Calculated properties

Within rev-vdW-DF2, a sheet of PbSnO₂ (space group Pmma) (number of layers: 1) is found to have a valence band maximum below the vacuum level of 4.84 eV.

Within DFT (PBE), the (0 1 0) indium monoantimonide surface (space group Pmmn) (film 15.2 angstroms in thickness) is found to have an avg. NN distance r_NN of 2.975 Å, an extent of the slab's atomic coordinates along the surface normal of 12.17 Å and a minimum nearest-neighbour distance of 2.935 Å.

Within DFT (PBEsol), a neutral lithium interstitial defect (Liᵢ) in GeSi₂O₆ (space group C2) (supercell size: 36 atoms) is found to have a max. displacement of host atoms of 0.530 Å.

ordered Al₁.₅Ga₁.₅As₂Bi (space group Cm) was studied in DFT (r2SCAN), where its a equals 7.220 Å, its lattice parameter b equals 12.49 Å and its c-axis length equals 7.219 Å.

Tm4CdHgS8 (space group F-43m) was studied in MACE-MPA-0 (machine-learned potential), where its enthalpy of formation equals -1.61 eV/atom.

Within DFT (PBEsol), Na6ZnSn2 (space group C2/m) is found to have a density of electronic states g(E) within roughly 0.2 eV on either side of the Fermi level of 0.114 states/eV per atom.

Within LAK, the (001) surface of rock-salt ScN (space group Fm-3m) (9.0 Å film) (remark: doubtful: it includes the strain energy of another functional's geometry) is found to have an E_surf of 1.30 J/m2.

Within DFT (r2SCAN), a neutral lithium vacancy (V_{Li}) in hexagonal antiperovskite LiBa₃N (supercell size: 30 atoms) is found to have an avg. 1NN radial relaxation around the defect (+ outward, − inward) of 0.010 Å and a max. displacement of host atoms of 0.088 Å.